formula  symmetry  system  method  result
tetragonal ordered Mg₀.₅Hg₀.₂₅Cd₀.₂₅S  I4̄2m, no. 121  -  G0W0 with spin-orbit coupling  calculated band gap 3.06 eV
monoclinic BaMo₂O₃(PO₄)(P₂O₇)  Cc, no. 9  -  r2SCAN+U  volume 13.6 Å³/atom
chalcopyrite BeSnAs2  I-42d  -  a model fitted to full electron-phonon transport (PBEsol, on bands fitted to HSE06's, with spin-orbit coupling)  best power factor with holes, as a mean over directions, by a model fitted to full matrix elements 21 μW/(cm K²)
rhombohedral TiVO₃  R3̄, no. 148  temperature: 300  Boltzmann equation in r2SCAN+U  mean width of the phonons, as a share of their frequency, at 300 K by the Boltzmann equation in r2SCAN+U 1.33 %; share of the lattice thermal conductivity that is tunnelling between modes at 300 K by the Boltzmann equation in r2SCAN+U 2.20 %
orthorhombic ZnGa₃ON₃  Pmn2₁, no. 31  -  r2SCAN  bulk modulus 184 GPa
rhombohedral Y₂Ni₃Ir  R3̄m, no. 166  (112̄3) surface, no spin  PBEsol  surface energy 1.86 J/m2
orthorhombic BaMnS₂  Pnma, no. 62  -  r2SCAN  formation energy -1.81 eV/atom
rhombohedral ordered YTe₀.₅S₀.₅  R3m, no. 160  -  r2SCAN+rVV10  density 5.67 g/cm³; energy above competing phases 15 meV/atom; cohesive energy 5.53 eV/atom; states at Fermi level 0.09 per eV per atom
tetragonal CuMg₂GaS₄  I4̄2m, no. 121  -  r2SCAN  lattice thermal conductivity along a at 300 K by the Boltzmann equation in r2SCAN 6.79 W/(m K); lattice thermal conductivity along b at 300 K by the Boltzmann equation in r2SCAN 6.79 W/(m K); lattice thermal conductivity along c at 300 K by the Boltzmann equation in r2SCAN 5.86 W/(m K); free path beyond which half of the heat is carried at 300 K by the Boltzmann equation in r2SCAN 105.3 nm; mean lattice thermal conductivity with one isotope of each element at 300 K by the Boltzmann equation in r2SCAN 6.55 W/(m K); share of the heat-carrying phonons' scattering that is by four-phonon collisions in r2SCAN at 300 K 13.5 %
hexagonal ZrFe₆Ge₆  P6/mmm, no. 191  -  r2SCAN+DMFT at 600 K with a fixed double counting  resistivity's change with a tenth of the assumed scattering rate 13 %; paramagnet's power factor at 600 K by DMFT 0.1 μW/(cm K²); paramagnet's electronic thermal conductivity at 600 K by DMFT 11.3 W/(m K)
La2ZnTiO6  P21/c  (10-1) surface  r2SCAN  surface energy 1.21 J/m2
Li4PbO4  Cmcm  -  a photodiode's simulation (drift-diffusion, with HSE06's gap and AMSET on r2SCAN's bands)  photodiode bandwidth 10.163 GHz; bandwidth-efficiency product 10.16 GHz; saturation current density 740.9 A/cm²; quantum efficiency at 213 nm 100 %
orthorhombic Cd₃MnTe₄  Pmm2, no. 25  -  PBEsol+U, on the structure from r2SCAN+rVV10, of the electrons alone, at long wavelengths  birefringence 0.012; refractive index 2.867
monoclinic ordered Zr₀.₇₅Ti₀.₂₅GeO₃  Pm, no. 6  -  HSE06  electronic permittivity 4.61; lowest optical vibration at Γ 80 cm⁻¹; highest vibration at Γ, with the longitudinal shift 786 cm⁻¹
orthorhombic Li₂Pd₂Si  Fddd, no. 70  -  r2SCAN+rVV10  bulk modulus 112 GPa
tetragonal Sr₃Ge₂O₇  I4/mmm, no. 139  -  r2SCAN  electronic permittivity by r2SCAN 3.93